First-principles data

DFT (PBEsol) predicts that the (110) surface plane of ZnCuO2 in Pmma (7.9 Å thick film) has an electron affinity of 4.71 eV. HSE06 hybrid DFT gives the (11-20) surface of In2GaAsSb2 in P3m1 (6.7 Å film) an electron affinity of 4.25 eV. PBEsol+D3(BJ) gives the (10-10) surface plane of wurtzite GaSb in P63mc (14.9 Å thick film) an electron affinity of 3.89 eV. Measurements on GaSb (zincblende, F-43m) find an electron affinity of 4.03 eV (298 K). DFT (PBEsol) gives a (010) film of MgZn2O3 (about 15 Å thick ({110} on the underlying cubic axes)) an electron affinity of 4.66 eV. PBE+D3(BJ) gives an isolated sheet of alpha-SnO in P4/nmm (4 monolayers) an electron affinity of 3.92 eV. In experiments on SnO (P4/nmm), the electron affinity is 3.8 eV (printed film about 4 nm thick, UPS). DFT (PBE) gives an isolated sheet of WSeTe in P-3m1 (3 monolayers) (remark: doubtful) an electron affinity of 3.42 eV. DFT (PBEsol) predicts that the (11-20) surface plane of Si2GeSn in P3m1 (slab thickness 6.1 Å, H-passivated) has an electron affinity of 3.30 eV. HSE06@PBE gives a slab cut parallel to the (100) plane of CsCNS (~8 Å thick, outermost S replaced by O) an electron affinity of 0.90 eV. PW91 predicts that the (11-20) surface plane of AlIn2P2As in P3m1 (6.2 Å thick film) has an electron affinity of 4.57 eV. r2SCAN+D3(BJ) gives the (010) surface plane of Ga3NPAs in Cm (7.3 Å thick film) an electron affinity of 3.70 eV. WC predicts that the (001) surface plane of SnZnO3 in C2/m (7.6 Å thick film) has an electron affinity of 5.91 eV. DFT (PBEsol) predicts that the (010) surface of AgCuS in Pnma (5.9 Å film) has an electron affinity of 3.97 eV.